orthorhombic strontium zirconate [Pnma] by ωB97X → calculated widest gap near the Fermi level 10.51 eV, calculated gap between filled and empty levels 10.51 eV
rhombohedral Al₄B₃P₃As₄ [R3m], neutral P on the As site (P_As) (site 4 of 4), periodic cell with 56 atoms by RS-DDH → calculated widest gap near the Fermi level 1.174 eV, calculated gap between filled and empty levels 1.174 eV